Calculated properties

a-InGaZnO$_{4}$ at a low density of 5.24 g/cm³, O atom (of those within 4 Å) whose 1s level changes most at interstitial H (charge -1) / LAK on r²SCAN geometries (remark: such values missed their lab check; a learned potential made the glass; some sites aren't minima in HSE06; some sites include a lasting rearrangement of the glass; most sites probably have a lower form) / mean magnitude of the ¹⁷O quadrupolar coupling constant C_Q over 32 sites: 3.70 MHz / 32-site minimum of the magnitude of C_Q = eQV_zz/h for O-17: 1.20 MHz / maximum absolute nuclear quadrupole coupling constant C_Q of oxygen-17 among 32 sites: 5.39 MHz / spread (1 s.d.) in the absolute value of the nuclear quadrupole coupling constant C_Q of ¹⁷O among 32 sites: 1.05 MHz / mean abs(C_Q) of ¹⁷O bonded to 2 Ga and 1 Zn (4 sites): 4.63 MHz / mean abs(C_Q) of ¹⁷O bonded to 1 Ga and 2 Zn (4 sites): 3.73 MHz